DFT results

Compound & Space group & Case & Method & Remark & Initial-state term of ΔEB(Mg 2p) (reference: Mg on the B site, defect charge -1) [eV] \\
\hline
h-BN & P63/mmc & B on N's site next to Mg on B's site, at the measured lattice, charge -1, atom: Mg with 3 N at 1.93 to 2.24 Å and 1 B at 2.31 Å, part of the defect & r2SCAN ΔSCF & such values missed their lab check, which had only other elements; the frozen core may make Mg's shifts 10 to 20% too large & 1.71 \\